Simulation summary

Formula; Space group; System; Theory; Calculated VBM–CBM gap [eV]; measured
Sn3Mg4S7; Imm2; -; DFT (r2SCAN); 0.41; -
CuNaSe; Cmme; +2% biaxial strain in the (001) plane; DD-r2SCANH; 3.39; -
Au2ClF3; P-1; -; r2SCAN+D3(BJ); 0.39; -
Hg2PbTe3; P-3m1; -; BLYP; 0.00; -
AuCs4I2Cl; P-1; on the lattice of Rb4AuI2Cl; hybrid DFT (HSE06); 3.94; -
Mo3WNb4; P4/mmm; -; DFT (r2SCAN); 0.00; -
chalcopyrite AlCuS2; -; +2% biaxial strain in the (110) plane, other dimensions held; GLLB-SC; 3.61; unstrained AlCuS2 (chalcopyrite, I-42d): band gap = 3.6 eV
MnAlSi; P4/nmm; -; DFT-PBEsol; 0.00; -
Zn7CdS7Se; P3m1; -; hybrid DFT (HSE06); 1.84; -
MnRuNi2Al4; P4/mmm; -; DFT (r2SCAN); 0.00; -
In2GaAs3; C2/m; -; hybrid DFT (HSE06); 0.00; -
ilmenite-type NbLiO3; R-3; -; hybrid DFT (HSE06); 5.61; NbLiO3 (R3c): optical gap = 3.8 eV (optical absorption)